{"formula": "monoclinic Rb2Ag(SCN)3", "sg": "P21/c", "case": "(110) face, terminated by Rb over N and N", "xc": "DFT-r2SCAN", "γ_surf [J m-2]": 0.18}
{"formula": "trigonal MgInGaF6", "sg": "P312", "case": "(0001) face, terminated by half a plane of In over 3 F", "xc": "DFT-r2SCAN", "γ_surf [J m-2]": 0.10}
{"formula": "orthorhombic ScMoO4", "sg": "Pbcn", "case": "(011) face, terminated by O over O and 2 O", "xc": "r2SCAN+U", "γ_surf [J m-2]": 1.12}
{"formula": "C9H11Cu2N15", "sg": "P-1", "case": "(001) surface, ending in HN over N", "xc": "r2SCAN+rVV10", "γ_surf [J m-2]": 0.24}
{"formula": "orthorhombic NaAuO2", "sg": "Cmcm", "case": "(100) face, terminated by NaAuO2 over NaAuO2", "xc": "DFT-r2SCAN", "γ_surf [J m-2]": 0.29}
{"formula": "CdAl4O7", "sg": "C2/c", "case": "(110) surface, ending in O over Al", "xc": "DFT-r2SCAN", "γ_surf [J m-2]": 1.57}
{"formula": "rhombohedral SrMn(SO4)2", "sg": "R-3", "case": "(10-14) face, terminated by O over O and O", "xc": "r2SCAN+U", "γ_surf [J m-2]": 0.32}
{"formula": "monoclinic Sr2RhSbO6", "sg": "P21/c", "case": "(010) face, terminated by 2 O over Sr", "xc": "DFT-r2SCAN", "γ_surf [J m-2]": 1.52}
{"formula": "Cu2SiSe2S", "sg": "Cmc21", "case": "(100) surface, ending in Se over Cu", "xc": "DFT-r2SCAN", "γ_surf [J m-2]": 0.17}
{"formula": "rhombohedral Sn3Se4", "sg": "R-3m", "case": "(0001) face, terminated by Se over Sn", "xc": "r2SCAN+rVV10", "γ_surf [J m-2]": 0.17}
{"formula": "Nb2CoSi2", "sg": "Immm", "case": "(001) surface, ending in Nb over CoSi2", "xc": "DFT-r2SCAN", "γ_surf [J m-2]": 3.11}
{"formula": "cubic ScMg2Ag", "sg": "F-43m", "case": "(100) face, terminated by half a plane of ScMg over MgAg", "xc": "DFT-r2SCAN", "γ_surf [J m-2]": 1.09}
{"formula": "orthorhombic LaNi4Si", "sg": "Cmmm", "case": "(010) face, terminated by half a plane of LaSi over Ni", "xc": "DFT-r2SCAN", "γ_surf [J m-2]": 1.74}
{"formula": "Cs2MgCl4", "sg": "Pnma", "case": "(100) surface, ending in Cs over 2 Cl, Cl, Mg and Cs", "xc": "r2SCAN+rVV10", "γ_surf [J m-2]": 0.29}
{"formula": "hexagonal Dy3CuGeS7", "sg": "P63", "case": "(10-10) face, terminated by S over S and Dy", "xc": "DFT-r2SCAN", "γ_surf [J m-2]": 0.68}
{"formula": "orthorhombic K2LiAlP2", "sg": "Ibam", "case": "(010) face, terminated by K over P", "xc": "DFT-r2SCAN", "remark": "The ionisation energy lies outside the usual range, so it may be wrong", "γ_surf [J m-2]": 0.16}